According to PET-OMat-S (machine-learned potential), cobalt diarsenide (CoAs₂) (Pa3̄) has an energy difference ΔE with respect to the P21/c phase of 176.8 meV per atom.